When Li$_4$MgN$_3$H$_3$ (Imm2) is calculated with r²SCAN + SOC, the r2SCAN gap with the coupling is 3.35 eV.
We ran r²SCAN + SOC on C$_6$H$_{11}$NO (C2/c) and found that its r2SCAN gap with the coupling is 4.96 eV.
When GaAsO$_4$·H$_2$O (C2/c) is calculated with r²SCAN + SOC, the r2SCAN gap with the coupling is 3.91 eV.
We ran r²SCAN + SOC on SrCaAg2Br6 (R3) and found that its r2SCAN gap with the coupling is 2.66 eV.
We ran r²SCAN + SOC on C$_8$H$_{20}$AuClN$_4$O$_2$ (C2/c) and found that its r2SCAN gap with the coupling is 3.85 eV.
We ran r²SCAN + SOC on ordered Cu$_2$Cd$_{0.5}$Zn$_{0.5}$SnS$_4$ (P-42m) and found that its r2SCAN gap with the coupling is 0.29 eV.
We ran r²SCAN + SOC on TiBr$_4$ (titanium tetrabromide) (P2$_1$/c) and found that its r2SCAN gap with the coupling is 2.85 eV.
We ran r²SCAN + SOC on CsNaB2Cl8 (P-3) and found that its r2SCAN gap with the coupling is 6.65 eV.